HfGeO4 in Cmmm, #65 by DFT-r2SCAN -> electron effective mass 0.34 electron masses